DFT results

When the reaction Ru(dmbd)(CO)3 → Ru(dmbd)(CO)2* + CO* (Ru(dmbd)(CO)3 = tricarbonyl(2,3-dimethylbutadiene)ruthenium) on bare TiC(100) (1.21 nm² cell, gas at 10 Pa) is calculated with transition-state theory on r²SCAN+rVV10 (remark: this method missed its lab check on sticking probabilities; the product can fall back, so it assumes a further step that takes 1 s), the log10 of the net rate per site in s⁻¹, ignoring competing reactions (150 °C) is 0.9, the log10 of the net rate per site in s⁻¹, ignoring competing reactions (250 °C) is 2.3, the log10 of the net rate per site in s⁻¹, ignoring competing reactions (350 °C) is 1.4 and the log10 of the net rate per site in s⁻¹, ignoring competing reactions (450 °C) is -0.8. We ran transition-state theory on ωB97M-V//r²SCAN+rVV10 on the reaction Si-H* + Hf(NEtMe)4 → Si-Hf(NEtMe)3* + HNEtMe (Hf(NEtMe)4 = tetrakis(ethylmethylamido)hafnium) on (0001)-oriented 4H-SiC whose topmost Si atoms each carry one chemisorbed H (1.56 nm² supercell, gas pressure 10 Pa) (remark: r2SCAN+rVV10 missed its lab check on sticking probabilities; a lower path may exist; on the hexagonally stacked one of this polytype's two terraces; the saddle may be that of another motion) and found that its log10 of the net rate per site in s⁻¹, ignoring competing reactions (150 °C) is -16.6, its log10 of the net rate per site in s⁻¹, ignoring competing reactions (250 °C) is -14.3, its log10 of the net rate per site in s⁻¹, ignoring competing reactions (350 °C) is -12.8 and its log10 of the net rate per site in s⁻¹, ignoring competing reactions (450 °C) is -11.7. When the reaction Ru(EtCp)2 → C14H17Ru* + H* (by C-H scission; Ru(EtCp)2 = bis(ethylcyclopentadienyl)ruthenium) at a full inhibitor layer of isopropanol (bound by iPrOH → C3H7O* + ½ H2; 3.4 per nm²), less one molecule per cell, on clean copper (111) surface (1.48 nm² supercell, gas pressure 10 Pa) is calculated with transition-state theory on rev-vdW-DF2//r²SCAN+rVV10 (remark: not checked against measurements; assumes that the H is carried off; the inhibitors move aside, over an unknown barrier; with estimated vibrations), the log10 of the net rate per site in s⁻¹, ignoring competing reactions (150 °C) is -6.8, the log10 of the net rate per site in s⁻¹, ignoring competing reactions (250 °C) is -5.6 and the log10 of the net rate per site in s⁻¹, ignoring competing reactions (350 °C) is -4.7. We ran transition-state theory on optB88-vdW//r²SCAN+rVV10 on the reaction [C6H5N]H* + SiH3(NSi2H6) → [C6H5N]SiH3* + disilazane at a full inhibitor layer of aniline (bound by aniline → C6H6N* + ½ H2; 2.7 per nm²) on clean tungsten (110) surface (1.48 nm² supercell, gas pressure 10 Pa) (remark: not checked against measurements; from a constrained structure, not a true saddle; other bonds change too; with estimated vibrations) and found that its log10 of the net rate per site in s⁻¹, ignoring competing reactions (150 °C) is -3.1, its log10 of the net rate per site in s⁻¹, ignoring competing reactions (250 °C) is -3.4 and its log10 of the net rate per site in s⁻¹, ignoring competing reactions (350 °C) is -3.5. We ran transition-state theory on optB88-vdW//r²SCAN+rVV10 on the reaction Hf(NMe2)4 → Hf(NMe2)3* + NMe2* (Hf(NMe2)4 = tetrakis(dimethylamido)hafnium) at a full inhibitor layer of butanal (bound by butanal → C4H7O* + ½ H2; 6.1 per nm²) on clean cobalt (0001) surface (1.47 nm² supercell, gas pressure 10 Pa) (remark: not checked against measurements; a structure isn't fully relaxed; from a constrained structure, not a true saddle; the final products' energy is unknown; with estimated vibrations) and found that its log10 of the net rate per site in s⁻¹, ignoring competing reactions (150 °C) is -69.0, its log10 of the net rate per site in s⁻¹, ignoring competing reactions (250 °C) is -56.9 and its log10 of the net rate per site in s⁻¹, ignoring competing reactions (350 °C) is -48.6. When the reaction Ru(C6H6)(chd) → C12H13Ru* + H* (by C-H scission; Ru(C6H6)(chd) = (benzene)(1,3-cyclohexadiene)ruthenium) on TiN(111) covered by a complete O layer continuing the N sublattice, with H on one third of the O atoms (0.93 nm² supercell, gas pressure 10 Pa) is calculated with transition-state theory on optB88-vdW//r²SCAN+rVV10 (remark: r2SCAN+rVV10 missed its lab check on sticking probabilities; a higher saddle may lie on the way; a structure isn't fully relaxed; other bonds change too; the product can fall back, so it assumes a further step that takes 1 s; with estimated vibrations), the log10 of the net rate per site in s⁻¹, ignoring competing reactions (150 °C) is -26.7, the log10 of the net rate per site in s⁻¹, ignoring competing reactions (250 °C) is -24.4, the log10 of the net rate per site in s⁻¹, ignoring competing reactions (350 °C) is -22.8 and the log10 of the net rate per site in s⁻¹, ignoring competing reactions (450 °C) is -21.7. When the reaction [C4H9S]* + Ru(EtCp)2 → EtCp* + [C4H9S]Ru(EtCp) (Ru(EtCp)2 = bis(ethylcyclopentadienyl)ruthenium) at a full inhibitor layer of butanethiol (bound by BuSH + OH* → C4H9S* + H2O; 3.8 per nm²) on disordered RuO2 on Ru(0001) with an OH density of 3.8 nm⁻² (ruthenium native-oxide model) (1.57 nm² supercell, gas pressure 10 Pa) is calculated with transition-state theory on optB88-vdW//r²SCAN+rVV10 (remark: not checked against measurements; its electronic state is in doubt; no saddle was found; one patch of a glass that a learned potential made; the products lie above the transition state; with estimated vibrations), the log10 of the net rate per site in s⁻¹, ignoring competing reactions (150 °C) is -34.7, the log10 of the net rate per site in s⁻¹, ignoring competing reactions (250 °C) is -27.3 and the log10 of the net rate per site in s⁻¹, ignoring competing reactions (350 °C) is -22.2. When the reaction Si2H6 → SiH2(SiH3)* + H* on bare Ge(100), with buckled dimers (p(2×2)) (1.28 nm² cell, gas at 10 Pa) is calculated with transition-state theory on r²SCAN+rVV10 (remark: this method missed its lab check on sticking probabilities; a lower path may exist; the product can fall back, so it assumes a further step that takes 1 s; the product may have a lower form), the log10 of the net rate per site in s⁻¹, ignoring competing reactions (150 °C) is 1.6, the log10 of the net rate per site in s⁻¹, ignoring competing reactions (250 °C) is 1.3, the log10 of the net rate per site in s⁻¹, ignoring competing reactions (350 °C) is 0.1 and the log10 of the net rate per site in s⁻¹, ignoring competing reactions (450 °C) is -1.5. When the reaction Si-H* + Ru(tmm)(CO)3 → Si-Ru(CO)3(tmm·H)* (Ru(tmm)(CO)3 = tricarbonyl(trimethylenemethane)ruthenium) on β-Si3N4(0001) with 6.0 Si-H and 6.0 NH per nm² (1.50 nm² cell, gas at 10 Pa) is calculated with transition-state theory on optB88-vdW//r²SCAN+rVV10 (remark: r2SCAN+rVV10 missed its lab check on sticking probabilities; from a constrained structure, not a true saddle; the product can fall back, so it assumes a further step that takes 1 s; with estimated vibrations), the log10 of the net rate per site in s⁻¹, ignoring competing reactions (150 °C) is -17.6, the log10 of the net rate per site in s⁻¹, ignoring competing reactions (250 °C) is -17.0, the log10 of the net rate per site in s⁻¹, ignoring competing reactions (350 °C) is -16.6 and the log10 of the net rate per site in s⁻¹, ignoring competing reactions (450 °C) is -16.3. When the reaction Si-H* + MoO2Cl2 → Si-Cl* + MoHO2Cl on Si(100)-(2×1):H with one H per dimer atom (1.18 nm² supercell, gas pressure 10 Pa) is calculated with transition-state theory on r²SCAN+rVV10 (remark: this method missed its lab check on sticking probabilities; a lower, reacted state exists), the log10 of the net rate per site in s⁻¹, ignoring competing reactions (150 °C) is -8.0, the log10 of the net rate per site in s⁻¹, ignoring competing reactions (250 °C) is -6.5, the log10 of the net rate per site in s⁻¹, ignoring competing reactions (350 °C) is -5.6 and the log10 of the net rate per site in s⁻¹, ignoring competing reactions (450 °C) is -4.8. We ran transition-state theory on r²SCAN+rVV10 on the reaction MoF6 → MoF4* + F* + F* at a full inhibitor layer of butanal (bound by butanal → C4H7O* + ½ H2; 5.9 per nm²) on clean molybdenum (110) surface (1.54 nm² supercell, gas pressure 10 Pa) (remark: not checked against measurements; each molecule is taken to wait as the bound ion; from a constrained structure, not a true saddle; the adsorbed precursor is ionized, so this holds only at about one per cell; the inhibitors move aside, over an unknown barrier; the top may be a constrained point on the way into the layer; with estimated vibrations) and found that its log10 of the net rate per site in s⁻¹, ignoring competing reactions (250 °C) is -4.1, its log10 of the net rate per site in s⁻¹, ignoring competing reactions (400 °C) is -0.7 and its log10 of the net rate per site in s⁻¹, ignoring competing reactions (550 °C) is 0.1. When the reaction Ge2H6 → Ge2H5* + H* (with the H going to the surface's O) on amorphous HfO2 with 6.7 OH per nm² (1.19 nm² cell, gas at 10 Pa) is calculated with transition-state theory on optB88-vdW//r²SCAN+rVV10 (remark: r2SCAN+rVV10 missed its lab check on sticking probabilities; one patch of a glass that a learned potential made; other bonds change too; the product can fall back, so it assumes a further step that takes 1 s; with estimated vibrations), the log10 of the net rate per site in s⁻¹, ignoring competing reactions (150 °C) is -11.1, the log10 of the net rate per site in s⁻¹, ignoring competing reactions (250 °C) is -11.5, the log10 of the net rate per site in s⁻¹, ignoring competing reactions (350 °C) is -11.7 and the log10 of the net rate per site in s⁻¹, ignoring competing reactions (450 °C) is -11.9. When the reaction O-H* + AlHMe2 → O-AlHMe* + CH4 (AlHMe2 = hydridodimethylaluminium) at a full inhibitor layer of (dimethylamino)trimethylsilane (bound by SiMe3(NMe2) + H* → SiC3H9* + C2H7N; 2.8 per nm²), less one molecule per cell, on amorphous SiO2 with 4.1 OH per nm² (1.45 nm² cell, gas at 10 Pa) is calculated with transition-state theory on rev-vdW-DF2//r²SCAN+rVV10 (remark: not checked against measurements; one patch of a glass that a learned potential made; the slab has a lower form; with estimated vibrations), the log10 of the net rate per site in s⁻¹, ignoring competing reactions (150 °C) is 0.3, the log10 of the net rate per site in s⁻¹, ignoring competing reactions (250 °C) is -0.1 and the log10 of the net rate per site in s⁻¹, ignoring competing reactions (350 °C) is -0.3. When the reaction O-[C3H9Si]* + Hf(NMe2)4 → O-Hf(NMe2)3* + [C3H9Si]NMe2 (Hf(NMe2)4 = tetrakis(dimethylamido)hafnium) at a full inhibitor layer of (dimethylamino)trimethylsilane (bound by SiMe3(NMe2) + H* → SiC3H9* + C2H7N; 2.3 per nm²) on hydroxylated rutile SnO2(110), with 4.7 terminal OH and 4.7 bridging OH per nm² (1.29 nm² cell, gas at 10 Pa) is calculated with transition-state theory on r²SCAN+rVV10 (remark: not checked against measurements; a higher saddle may lie on the way; an electron may have moved between the precursor and the surface; an unconfirmed saddle; may be too low, as electrons probably enter the slab's coarsely sampled conduction band; other bonds change too; sensitive to the slab's thickness; the true top may be higher; with estimated vibrations), the log10 of the net rate per site in s⁻¹, ignoring competing reactions (150 °C) is -20.3, the log10 of the net rate per site in s⁻¹, ignoring competing reactions (250 °C) is -17.5 and the log10 of the net rate per site in s⁻¹, ignoring competing reactions (350 °C) is -15.5. We ran transition-state theory on HSE06-D3(BJ)//r²SCAN+rVV10 on the reaction [C2H3O2]* + Ru(tmm)(CO)3 → [C2H3O2]Ru(tmm)(CO)2* + CO (Ru(tmm)(CO)3 = tricarbonyl(trimethylenemethane)ruthenium) at a full inhibitor layer of acetic acid (bound by AcOH + OH* → C2H3O2* + H2O; 4.1 per nm²) on amorphous MoO3 surface bearing 4.1 OH groups per square nanometer, a model of the native oxide on Mo metal (1.46 nm² supercell, gas pressure 10 Pa) (remark: not checked against measurements; a structure isn't fully relaxed; from a constrained structure, not a true saddle; one patch of a glass that a learned potential made; the reference layer relaxed to a lower form; with estimated vibrations) and found that its log10 of the net rate per site in s⁻¹, ignoring competing reactions (150 °C) is -19.2, its log10 of the net rate per site in s⁻¹, ignoring competing reactions (250 °C) is -15.4 and its log10 of the net rate per site in s⁻¹, ignoring competing reactions (350 °C) is -12.9. We ran transition-state theory on r²SCAN+rVV10 on the reaction Ru(tmm)(CO)3 → Ru(tmm)(CO)2* + CO* (Ru(tmm)(CO)3 = tricarbonyl(trimethylenemethane)ruthenium) at a full inhibitor layer of dichlorodimethylsilane (bound by SiMe2Cl2 → SiC2H5Cl2* + ½ H2; 2.5 per nm²), less one molecule per cell, on bare Ru(0001) (1.57 nm² cell, gas at 10 Pa) (remark: not checked against measurements; the inhibitors move aside, over an unknown barrier; with estimated vibrations) and found that its log10 of the net rate per site in s⁻¹, ignoring competing reactions (150 °C) is 4.2, its log10 of the net rate per site in s⁻¹, ignoring competing reactions (250 °C) is 4.2 and its log10 of the net rate per site in s⁻¹, ignoring competing reactions (350 °C) is 4.1.